{"compound": "O-deficient site (V_O) with added Cl close to the a-HfO2/a-In2O3 interface", "system": "distance from interface 1 into the amorphous In2O3: 2.4 Å", "method": "DFT (r2SCAN)", "remark": "one site in one model; shallow levels aren't counted", "stable charge state q for any EF in the a-In2O3 gap [e]": 1}